{"formula": "Pt2 Se4 Te2 Ti1", "sg": "P-3m1", "xc": "HSE06+D3(BJ)", "net magnetization [μB/atom]": 0.03}
{"formula": "Co2 Gd1 Lu1 Si2", "sg": "Imma", "xc": "r2SCAN", "net magnetization [μB/atom]": 1.28}
{"formula": "S1 Ti1 Y1", "sg": "P4/nmm", "xc": "TM", "net magnetization [μB/atom]": 0.21}
{"formula": "Al1 Co2 Ge1", "sg": "P4/mmm", "xc": "PBEsol+SOC", "net magnetization [μB/atom]": 0.29}